1. a-InGaZnO4 at a low density of 5.24 g/cm³, H atom (neighbours Ga at 1.60 Å (which has 3 O), Zn at 1.93 Å (3 O); nearest O at 2.69 and 2.72 Å) at an O vacancy holding two H (charge +1; as two H on metals; the missing O was bonded to 2 Ga and 2 Zn; nearest metals Ga at 1.8 Å, Zn at 2.1 Å, Ga at 2.7 Å, Zn at 3.0 Å and Zn at 3.6 Å): DFT-r2SCAN (remark: a learned potential made the glass; the structure isn't a minimum in HSE06; this form is never the stable one in HSE06) isotropic ¹H HFCC 5.9 MHz, smallest-magnitude principal value of the ¹H hyperfine tensor 4.4 MHz, intermediate-magnitude principal value of the ¹H hyperfine tensor 4.5 MHz, principal ¹H hyperfine coupling constant of greatest magnitude 8.9 MHz